DFT results

Within DFT (r2SCAN), intermetallic Y5Pt6 (space group Cmmm) is found to have a mean Y Bader volume of 15.0 Å^3 and a mean Pt Bader volume of 27.6 Å^3.
intermetallic Y2VRu3 (space group P6_3/mmc) was studied in DFT (r2SCAN), where its Y 4d projected DOS at the Fermi level (states/eV per Y atom) equals 0.25, its V 3d projected DOS at the Fermi level (states/eV per V atom) equals 0.53 and its Ru 4d projected DOS at the Fermi level (states/eV per Ru atom) equals 0.83.
RaBAsO5 (space group P3121) was studied in DFT (r2SCAN), where its energy spacing of the two uppermost valence bands equals 0.41 eV.
Within DFT (r2SCAN), Mo3PdPtN (space group P213) is found to have an ε2^inter(3 eV) of 25 and an ε2^inter(5 eV) of 10.
Within r2SCAN+rVV10, lead tin sulfide (PbSn3S4) (space group Pm) is found to have an energy spacing of the two uppermost valence bands of 0.66 eV.
intermetallic Hf2Mn (space group P-3m1) was studied in DFT (r2SCAN), where its ⟨μ_spin(Mn)⟩ including induced moments equals 2.01 μ_B.
Within DFT (r2SCAN), Pd8Sb2P (space group C2/m) is found to have a 3p orbital population per P atom (occupied states) of 3.5 and an occupied P 3p band center relative to the Fermi level of -5.35 eV.
Within DFT (r2SCAN), ScMg3Ag (space group Pnma) is found to have a distance between the nearest magnesium and silver atoms of 2.75 Å and a distance between the nearest scandium and silver atoms of 3.04 Å.